First-principles data

PBEsol gives Sr2AuN (space group R-3m, rhombohedral) a G_H of 25.22 GPa, an aggregate Young's modulus Y (VRH) of 64.50 GPa, a C11 of 79.40 GPa, a C12 of 28.77 GPa and a C13 of 32.95 GPa.

PBEsol predicts that AuCoS2 (space group R-3m, rhombohedral) has a G_H of 46.19 GPa, an aggregate Young's modulus Y (VRH) of 123.5 GPa, a C11 of 174.1 GPa, a C12 of 68.80 GPa and a C13 of 89.17 GPa.

SevenNet-l3i5 (machine-learned potential) predicts that Cs2AgPbF6 (space group Fm-3m, cubic) has a G_H of 11.41 GPa, an aggregate Young's modulus Y (VRH) of 31.64 GPa, a C11 of 57.33 GPa, a C12 of 40.87 GPa, a C44 of 14.21 GPa and a Hill-averaged Poisson ratio of 0.386.

PBEsol predicts that Cs3Li3Bi2 (space group R-3m, rhombohedral) has a G_H of 4.75 GPa, an aggregate Young's modulus Y (VRH) of 12.60 GPa, a C11 of 20.88 GPa, a C12 of 7.91 GPa and a C13 of 8.07 GPa.

EAM (force field) gives Ti2Au3 (space group C2/m, monoclinic) a G_H of 24.90 GPa, an aggregate Young's modulus Y (VRH) of 70.20 GPa, a Hill-averaged Poisson ratio of 0.410, a polycrystalline longitudinal sound velocity of 3.563 km s⁻¹, an isotropic aggregate V_S of 1.393 km s⁻¹ and a θ_D from the mean sound velocity of 180.1 K.

PET-MAD-S 1.6 (machine-learned potential) predicts that In6P2As3Sb (space group P3m1, trigonal) has a G_H of 25.68 GPa, an aggregate Young's modulus Y (VRH) of 66.87 GPa, a C11 of 91.43 GPa, a C12 of 41.35 GPa, a C13 of 32.35 GPa and a C33 of 111.8 GPa.

EAM (force field) gives Ni5Au (space group P4/mmm, tetragonal) a G_H of 54.88 GPa, an aggregate Young's modulus Y (VRH) of 146.8 GPa, a C11 of 245.1 GPa, a C12 of 87.52 GPa, a C13 of 131.6 GPa and a C33 of 172.2 GPa.

PBEsol predicts that RbHgBiBr3Cl3 (space group P1, triclinic) has a G_H of 3.63 GPa, an aggregate Young's modulus Y (VRH) of 9.67 GPa, an ω_max(Γ) of the simulation cell of 231.6 cm-1, an excess enthalpy over a mechanical mixture of P312 RbHgBiBr6 and P312 RbHgBiCl6 of -2.320 meV per atom, a Hill-averaged Poisson ratio of 0.330 and a polycrystalline longitudinal sound velocity of 1.819 km s⁻¹.

PET-OMAD-S (machine-learned potential) gives RuB (space group Immm) a G_H of 122.0 GPa, an aggregate Young's modulus Y (VRH) of 320.6 GPa, an energy difference ΔE with respect to the P-6m2 phase of 22.27 meV per atom, a Hill-averaged Poisson ratio of 0.314, a polycrystalline longitudinal sound velocity of 6.997 km s⁻¹ and an isotropic aggregate V_S of 3.647 km s⁻¹.

SevenNet-0 (machine-learned potential) gives Pb2HgSSe2 (space group P3m1, trigonal) a G_H of 3.74 GPa, an aggregate Young's modulus Y (VRH) of 10.74 GPa, a C11 of 32.33 GPa, a C12 of 22.16 GPa, a C13 of 24.37 GPa and a C33 of 44.86 GPa.

PET-OMAD-S (machine-learned potential) predicts that Cu2GeS2Se (space group Imm2) has a G_H of 28.57 GPa, an aggregate Young's modulus Y (VRH) of 76.26 GPa, a Hill-averaged Poisson ratio of 0.335, a polycrystalline longitudinal sound velocity of 4.789 km s⁻¹, an isotropic aggregate V_S of 2.387 km s⁻¹ and a θ_D from the mean sound velocity of 299.2 K.

MACE-MPA-0 (machine-learned potential) gives Au3C (space group R-3m) a G_H of 16.05 GPa, an aggregate Young's modulus Y (VRH) of 45.59 GPa, an ω_max(Γ) of the simulation cell of 457.7 cm-1 and a Hill-averaged Poisson ratio of 0.420.

PET-OMat-S (machine-learned potential) gives Zr8MgAl (space group P4/m) a G_H of 34.73 GPa, an aggregate Young's modulus Y (VRH) of 90.73 GPa, a C11 of 117.1 GPa, a C12 of 45.57 GPa, a C13 of 68.35 GPa and a C33 of 104.0 GPa.

MACE-MPA-0 (machine-learned potential) predicts that LuInNb2O8 (space group Cm, monoclinic) has a G_H of 42.52 GPa, an aggregate Young's modulus Y (VRH) of 115.3 GPa, a Hill-averaged Poisson ratio of 0.356, a polycrystalline longitudinal sound velocity of 5.849 km s⁻¹, an isotropic aggregate V_S of 2.768 km s⁻¹ and a θ_D from the mean sound velocity of 375.5 K.

PBEsol gives Hg3CdS2Se2 (space group Cmm2, orthorhombic) a G_H of 14.88 GPa, an aggregate Young's modulus Y (VRH) of 40.98 GPa, a Hill-averaged Poisson ratio of 0.377, a polycrystalline longitudinal sound velocity of 3.233 km s⁻¹, an isotropic aggregate V_S of 1.434 km s⁻¹ and a θ_D from the mean sound velocity of 160.9 K.

PET-MAD-S 1.6 (machine-learned potential) gives InGa3BAs5 (space group Cm, monoclinic) a G_H of 44.63 GPa, an aggregate Young's modulus Y (VRH) of 110.3 GPa, an ω_max(Γ) of the simulation cell of 575.4 cm-1, an excess enthalpy over a mechanical mixture of Imm2 InGa4As5 and Imm2 InB4As5 of 51.61 meV per atom, a Hill-averaged Poisson ratio of 0.235 and a theoretical Vickers hardness (H_v, empirical model) of 6.739 GPa.

SevenNet-0 (machine-learned potential) predicts that CdLa3Y2 (space group P4/mmm, tetragonal) has a G_H of 4.54 GPa, an aggregate Young's modulus Y (VRH) of 13.05 GPa, a C11 of 37.87 GPa, a C12 of 33.49 GPa, a C13 of 31.50 GPa and a C33 of 45.81 GPa.

PET-MAD-S 1.6 (machine-learned potential) predicts that Ta2Hf2GeSi (space group P4mm, tetragonal) has a G_H of 47.26 GPa, an aggregate Young's modulus Y (VRH) of 128.6 GPa, a C11 of 192.2 GPa, a C12 of 156.8 GPa, a C13 of 82.74 GPa and a C33 of 367.7 GPa.

PET-OMat-S (machine-learned potential) gives ZrV5Sn2 (space group P-4m2, tetragonal) a G_H of 38.67 GPa, an aggregate Young's modulus Y (VRH) of 105.0 GPa, a C11 of 204.1 GPa, a C12 of 65.05 GPa, a C13 of 86.88 GPa and a C33 of 223.8 GPa.

PET-MAD-S 1.6 (machine-learned potential) gives MgAuGaSe3 (space group Cm, monoclinic) a G_H of 15.00 GPa, an aggregate Young's modulus Y (VRH) of 40.81 GPa, a Hill-averaged Poisson ratio of 0.360, a polycrystalline longitudinal sound velocity of 3.440 km s⁻¹, an isotropic aggregate V_S of 1.609 km s⁻¹ and a θ_D from the mean sound velocity of 183.9 K.

PBEsol predicts that RbCdIrI4Cl2 (space group C2, monoclinic) has a G_H of 3.74 GPa, an aggregate Young's modulus Y (VRH) of 10.29 GPa, an ω_max(Γ) of the simulation cell of 314.2 cm-1, a Hill-averaged Poisson ratio of 0.377, a polycrystalline longitudinal sound velocity of 1.959 km s⁻¹ and an isotropic aggregate V_S of 0.872 km s⁻¹.

PET-OMAD-S (machine-learned potential) gives Zr6PtAl2 (space group P-62m) a G_H of 46.06 GPa, an aggregate Young's modulus Y (VRH) of 120.1 GPa, a C11 of 170.3 GPa, a C12 of 72.01 GPa, a C13 of 77.54 GPa and a C33 of 129.1 GPa.

PET-MAD-S 1.6 (machine-learned potential) gives RaMgBiH (space group P3m1, trigonal) a G_H of 14.83 GPa, an aggregate Young's modulus Y (VRH) of 38.95 GPa, a C11 of 61.43 GPa, a C12 of 24.86 GPa, a C13 of 25.05 GPa and a C33 of 43.58 GPa.

PET-MAD-S 1.6 (machine-learned potential) predicts that La2ZnIn (space group Pmm2) has a G_H of 13.92 GPa, an aggregate Young's modulus Y (VRH) of 37.42 GPa, a Hill-averaged Poisson ratio of 0.345, a polycrystalline longitudinal sound velocity of 2.940 km s⁻¹, an isotropic aggregate V_S of 1.432 km s⁻¹ and a θ_D from the mean sound velocity of 157.7 K.